DFT results

1. CoNbSi (Pnma, orthorhombic): PBEsol magnetic moment 0.0 Bohr magnetons per atom
2. CaMg15O16 (Pmma, orthorhombic): HSE06 magnetic moment 0.0 Bohr magnetons per atom
3. Ge4Na4Pd3 (P4/mnc, tetragonal): r2SCAN+rVV10 magnetic moment 0.0 Bohr magnetons per atom
4. K2Sc6Te9 (P-31m, trigonal): r2SCAN+rVV10 magnetic moment 0.0 Bohr magnetons per atom
5. As2GaO6 (P6_3, hexagonal): r2SCAN magnetic moment 0.0 Bohr magnetons per atom
6. SbTe2V3 (Cmcm, orthorhombic): r2SCAN+D4 magnetic moment 0.0 Bohr magnetons per atom
7. GeNF (P-3m1): vdW-DF-cx magnetic moment 0.0 Bohr magnetons per atom
8. GaInS2 (C2/c, monoclinic): r2SCAN magnetic moment 0.0 Bohr magnetons per atom